First-principles data

| crystal | symmetry | system | method | remark | result | experimental value |
|---|---|---|---|---|---|---|
| TiN(111), with a full layer of NH in the places of the next N | - | surface N atom (bonded to 3 Ti, and to Ta of the adsorbate; 0.2 Å above the adsorbate-free surface's top heavy atom) beside the adsorbed product of the step N-H* + Ta(NMe2)5 → N-Ta(NMe2)4* + HNMe2, coverage 1.08 per nm² | r²SCAN+rVV10 | an idealized termination; the product may have lower forms | shortest N-Ti bond distance 2.11 Å; largest bond length d(N–Ti) 2.16 Å; N(surface)-Ta(adsorbate) bond distance 1.96 Å | - |
| 3C-SiC | F-43m | Sc on Si's site, in its lowest form at each charge | DFT (r2SCAN) | not checked against measurements | E(0/-) - E_VBM 0.29 eV; dε(0/-1)/dP, referenced to the VBM 4 meV/GPa; d(E_C − E_T)/dp, 0/-1 level -6 meV/GPa | SiC (phase not stated): defect level above the valence band 0.5 eV (for Sc, acceptor, thermal activation energy at low concentration) |
| bare amorphous Al2O3 | - | surface Al atom (bonded to 5 O; 2.5 Å below the adsorbate-free surface's top heavy atom) beside reacted ZnEt2 (split into C2H5Zn (on O) and C2H5 (on Al)), coverage 0.90 per nm² | HSE06 ΔSCF on r²SCAN+rVV10 geometries | its lab check passed, but had no case like this; one small patch, and a learned potential made the glass; its calibration, in a metal, may not carry over; other products may be lower | BE(Al 2p3/2) relative to E_vac of the surface prior to adsorption (single-line experimental calibration) 80.49 eV | - |
| a Si dangling bond (backed by three C) near the interface of nitrided SiO2 on the polar faces of 4H-SiC | - | 0.7 Å into the 4H-SiC from interface 1, the Si face, (0001), of 4H-SiC against nitrided SiO2, total charge 0, reaction: Si• + H2S → Si-SH + H | DFT (r2SCAN) | one path at one site in one model; the bonds that change differ from those named; a doubtful saddle; no saddle lies above both ends; not checked against measurements | activation barrier in the forward direction 0.19 eV | - |
| H₂(ads) → 2 H(ads) on Al/Rh-terminated RhAl(110), CH₃ precoverage 8.9 nm⁻² | - | surface cell area 1.01 nm² | RPBE//rev-vdW-DF2 | getting through the layer probably has a higher barrier; it binds differently on the clean surface | E_TS(covered) − E_TS(clean), both relative to the gas phase 0.69 eV | - |
| adsorbate-free hexagonal-phase La₂O₃(0001) | - | ordered monolayer of the sulfonic acid C10H5F17O3S (R-SO3H → RSO3* + H*, R = 1H,1H,2H,2H-perfluorodecyl, H* on a surface anion), 3.74 molecules/nm², 2 per cell | rev-vdW-DF2 | this kind of calculation missed its lab check; includes a rearrangement of the surface | film thickness from the topmost atom of the uncoated substrate to the topmost atom of the monolayer, ignoring hydrogen 15.5 Å | - |
| amorphous mixed oxide of indium, gallium and zinc in the atomic proportions 2:1:3 | - | Ga atom (with a share of the trapped electrons; neighbours O at 1.86, 1.88 and 1.94 Å; nearest metal Zn at 2.53 Å; 1.56 Å from the defect) at an O vacancy (charge 0; the missing O was bonded to 1 Ga and 3 Zn; nearest metals Ga at 1.6 Å, Zn at 1.7 Å, Zn at 1.9 Å, Zn at 2.4 Å and Zn at 3.4 Å) | DFT (r2SCAN) | a learned potential made the glass | number of s electrons gained within the atom's sphere on introducing the defect 0.07 | - |
| the gas-phase protolysis WBr5 + (CH3)3CNH2 → W((CH3)3CNH)Br4 + HBr | - | - | transition-state theory with Eckart tunneling on ωB97M-V//ωB97X-D3(BJ) | this method missed its lab check on rates; strong spin-orbit coupling is left out | log10(k_∞/cm³ molecule⁻¹ s⁻¹) at 100 °C -19.1; log10(k_∞/cm³ molecule⁻¹ s⁻¹) at 200 °C -18.4; log10(k_∞/cm³ molecule⁻¹ s⁻¹) at 300 °C -18.0; log10(k_∞/cm³ molecule⁻¹ s⁻¹) at 400 °C -17.6 | - |